crystal & case & theory & remark & result \\
\hline
WF$_{6}$ + BH$_{3}$ → WHF$_{5}$ + BH$_{2}$F ligand-exchange transition state in the gas phase & reaction step 2 of 2 on the singlet potential energy surface & ωB97X-V & - & imaginary frequency magnitude 119 cm-1; Hirshfeld group charge Q of the atoms originating from the first reactant -0.06 e \\
the transition state of the gas-phase abstraction Al(CH3)2Cl + Cl → Al(CH2)(CH3)Cl + HCl & doublet path & ωB97X-D3(BJ) & - & imaginary frequency magnitude 278 cm-1; r(Al–Cl) for the extra bond linking the two reactants 2.56 Å; Al–Cl Mayer BO (additional inter-reactant bond) 0.39; Hirshfeld group charge Q of the atoms originating from the first reactant 0.03 e; α minus β electron population on the first reactant's atoms 0.86 \\
proton-transfer transition state of the gas-phase ligand exchange TiI₄ + (CH₃)₂NNH₂ → Ti(CH₃N(CH₃)NH)I3 + HI & singlet PES & ωB97X-D3(BJ) & - & imaginary frequency magnitude 37 cm-1; Hirshfeld group charge Q of the atoms originating from the first reactant -0.44 e \\
transition state for the gas-phase abstraction reaction ZrCl$_{4}$ + CH$_{3}$ → ZrCl$_{3}$ + CH$_{3}$Cl & on the doublet surface & ωB97X-D3(BJ) & - & imaginary frequency magnitude 594 cm-1; r(Zr–C) for the extra bond linking the two reactants 3.87 Å; Zr–C Mayer BO (additional inter-reactant bond) 0.18; Hirshfeld group charge Q of the atoms originating from the first reactant -0.10 e; α minus β electron population on the first reactant's atoms 0.59 \\
the transition state of the gas-phase protolysis BCl3 + HN(CH3)2 → BCl2N(CH3)2 + HCl & singlet path & ωB97X-D3(BJ) & - & imaginary frequency magnitude 534 cm-1; Hirshfeld group charge Q of the atoms originating from the first reactant -0.31 e \\
BCl$_{3}$ + BH$_{3}$ → BHCl$_{2}$ + BH$_{2}$Cl ligand-exchange transition state in the gas phase & reaction step 2 of 2 on the singlet potential energy surface & ωB97X-D3(BJ) & - & imaginary frequency magnitude 165 cm-1; B···B separation in the additional bonding interaction between the two reactants 2.40 Å; Mayer bond order (MBO) of the additional B···B interaction between the reactants 0.14; Hirshfeld group charge Q of the atoms originating from the first reactant 0.03 e \\
transition state of the gas-phase reaction Ru(EtCp)2 + SiH(NH2)3 → RuH(EtCp) + Si(NH2)3(cyclo[C(CH2CH3)CHCHCHCH]) & singlet path; second reactant: a molecular model of a hydride on nitride; surface modeled: silicon nitride & ωB97X-D3(BJ) & another of the model's groups binds in the highest saddle, which may lie too low & imaginary frequency magnitude 232 cm-1; r(Ru–Si) for the extra bond linking the two reactants 2.54 Å; Ru–Si Mayer BO (additional inter-reactant bond) 0.34; r(Ru–N) for the extra bond linking the two reactants 2.15 Å; Ru–N Mayer BO (additional inter-reactant bond) 0.43; Hirshfeld group charge Q of the atoms originating from the first reactant 0.00 e \\
the transition state of the gas-phase reaction Si(CH3)3(N(CH3)2) + cyclo[CH2SiH2CH2SiH2] → Si(CH3)3(CH2SiH2CH2SiH2N(CH3)2) & singlet path; second reactant: a molecular model of a carbosilane ring of two Si; surface modeled: a low-k organosilicate & ωB97X-D3(BJ) & - & imaginary frequency magnitude 179 cm-1; Hirshfeld group charge Q of the atoms originating from the first reactant 0.26 e \\
transition state of the gas-phase reaction Hf(CH3O)(MeCp)2(CH3) + Si(OH)(NH2)3 → Hf(OSi(NH2)3)(MeCp)2(CH3) + CH3OH & singlet path; second reactant: a molecular model of a silanol on nitride; surface modeled: silicon nitride & ωB97X-D3(BJ) & - & imaginary frequency magnitude 575 cm-1; Hirshfeld group charge Q of the atoms originating from the first reactant 0.06 e \\
saddle point for the gas-phase RhCl(CO)$_{2}$ + SiH$_{4}$ → Rh(SiH$_{3}$)(CO)$_{2}$ + HCl silylation reaction & reaction path with spin multiplicity 1 & ωB97X-D3(BJ) & - & imaginary frequency magnitude 340 cm-1; r(Rh–H) for the extra bond linking the two reactants 1.83 Å; Rh–H Mayer BO (additional inter-reactant bond) 0.19; r(C–Si) for the extra bond linking the two reactants 2.74 Å; C–Si Mayer BO (additional inter-reactant bond) 0.18; Hirshfeld group charge Q of the atoms originating from the first reactant 0.03 e \\
the transition state of the gas-phase silylation BCl3 + Si2H6 → BCl2SiH3 + SiH3Cl & singlet path & ωB97X-D3(BJ) & - & imaginary frequency magnitude 139 cm-1; r(Cl–Si) for the extra bond linking the two reactants 2.58 Å; Cl–Si Mayer BO (additional inter-reactant bond) 0.32; r(B–Si) for the extra bond linking the two reactants 2.36 Å; B–Si Mayer BO (additional inter-reactant bond) 0.26; Hirshfeld group charge Q of the atoms originating from the first reactant -0.15 e \\
the transition state of the gas-phase reaction WCl5 + HOSiH2OSiH2OH → W(OSiH2OSiH2OH)Cl4 + HCl & doublet path; second reactant: a molecular model of a pair of neighbouring silanols; surface modeled: silica & ωB97X-D3(BJ) & - & imaginary frequency magnitude 1009 cm-1; Hirshfeld group charge Q of the atoms originating from the first reactant 0.01 e; α minus β electron population on the first reactant's atoms 0.99 \\
TS for the abstraction AlCl₃ + SiH₃ → AlCl₂ + SiH₃Cl in the gas phase & doublet PES & ωB97X-D3(BJ) & - & imaginary frequency magnitude 132 cm-1; r(Al–Si) for the extra bond linking the two reactants 2.78 Å; Al–Si Mayer BO (additional inter-reactant bond) 0.46; Hirshfeld group charge Q of the atoms originating from the first reactant -0.11 e; α minus β electron population on the first reactant's atoms 0.69 \\
HCl + SiH(OSiH$_{3}$)$_{3}$ → H$_{2}$ + SiCl(OSiH$_{3}$)$_{3}$ transition state (gas phase) & singlet path; second reactant: a molecular model of a hydride; surface modeled: silica & ωB97X-D3(BJ) & - & imaginary frequency magnitude 589 cm-1; r(H–Si) for the extra bond linking the two reactants 1.81 Å; H–Si Mayer BO (additional inter-reactant bond) 0.23; Hirshfeld group charge Q of the atoms originating from the first reactant -0.16 e \\
the transition state of the gas-phase protolysis RhCp(CO)2 + CH3OH → Rh(CH3O)(CO)2 + CpH & singlet path & ωB97X-D3(BJ) & - & imaginary frequency magnitude 706 cm-1; Hirshfeld group charge Q of the atoms originating from the first reactant 0.13 e \\
transition state of the gas-phase abstraction Rh(acac)(cod) + OH → Rh(cyclo[CH2CH2CHCHCH2CHCHCH])(acac) + H2O & doublet path; acac: acetylacetonate, cod: 1,5-cyclooctadiene & ωB97X-D3(BJ) & - & imaginary frequency magnitude 1488 cm-1; r(Rh–O) for the extra bond linking the two reactants 2.21 Å; Rh–O Mayer BO (additional inter-reactant bond) 0.56; Hirshfeld group charge Q of the atoms originating from the first reactant 0.21 e; α minus β electron population on the first reactant's atoms 0.87 \\
saddle point for the gas-phase CuCl + Si$_{2}$H$_{6}$ → Cu(SiH$_{3}$) + SiH$_{3}$Cl silylation reaction & reaction path with spin multiplicity 1 & ωB97X-D3(BJ) & - & imaginary frequency magnitude 201 cm-1; r(Cu–Si) for the extra bond linking the two reactants 2.35 Å; Cu–Si Mayer BO (additional inter-reactant bond) 0.52; Hirshfeld group charge Q of the atoms originating from the first reactant 0.11 e \\
transition state of the gas-phase oxygen transfer Ru(tmm)(CO)2 + N2O → RuO(tmm)(CO)2 + N2 & singlet path; tmm: trimethylenemethane & ωB97X-D3(BJ) & - & imaginary frequency magnitude 772 cm-1; Hirshfeld group charge Q of the atoms originating from the first reactant 0.03 e \\
the transition state of the gas-phase ligand exchange WOCl4 + Al(C2H5)3 → WO(C2H5)Cl3 + Al(C2H5)2Cl & singlet path & ωB97X-D3(BJ) & - & imaginary frequency magnitude 82 cm-1; Hirshfeld group charge Q of the atoms originating from the first reactant -0.06 e \\
saddle point for the gas-phase SiH$_{2}$I$_{2}$ + SiH$_{4}$ → SiH$_{3}$SiH$_{2}$I + HI silylation reaction & reaction path with spin multiplicity 1 & ωB97X-D3(BJ) & - & imaginary frequency magnitude 697 cm-1; r(Si–H) for the extra bond linking the two reactants 1.65 Å; Si–H Mayer BO (additional inter-reactant bond) 0.34; Hirshfeld group charge Q of the atoms originating from the first reactant -0.19 e \\
transition state of the gas-phase silylation Ir(MeCp)(cod) + SiH4 → Ir(SiH3)(cod) + MeCpH & singlet path, step 2 of 2; MeCpH: 1-methylcyclopentadiene, cod: 1,5-cyclooctadiene & ωB97X-D3(BJ) & - & imaginary frequency magnitude 739 cm-1; r(Ir–H) for the extra bond linking the two reactants 1.71 Å; Ir–H Mayer BO (additional inter-reactant bond) 0.49; Hirshfeld group charge Q of the atoms originating from the first reactant 0.15 e \\
transition state of the gas-phase abstraction Sc(MeCp)3 + H → Sc(cyclo[C(CH2)CHCHCHCH])(MeCp)2 + H2 & on the doublet surface & ωB97X-D3(BJ) & - & imaginary frequency magnitude 1164 cm-1; r(Sc–H) for the extra bond linking the two reactants 2.40 Å; Sc–H Mayer BO (additional inter-reactant bond) 0.21; Hirshfeld group charge Q of the atoms originating from the first reactant -0.03 e; α minus β electron population on the first reactant's atoms 0.66 \\
TS of the addition channel leading to RuH(O)$_{3}$(BH$_{2}$O) in the gas-phase reaction of RuO$_{4}$ with BH$_{3}$ & reaction step 2 of 2 on the singlet potential energy surface & ωB97X-V & spin-contaminated & imaginary frequency magnitude 120 cm-1; r(Ru–B) for the extra bond linking the two reactants 2.43 Å; Ru–B Mayer BO (additional inter-reactant bond) 0.21; Hirshfeld group charge Q of the atoms originating from the first reactant 0.02 e; magnitude of the net spin population on the first reactant's atoms 0.07 \\
transition state of the gas-phase oxidative addition CoCp(CO) + H2 → CoH2Cp(CO) & reaction step 2 of 2 on the singlet potential energy surface & ωB97X-D3(BJ) & - & imaginary frequency magnitude 638 cm-1; Hirshfeld group charge Q of the atoms originating from the first reactant 0.03 e \\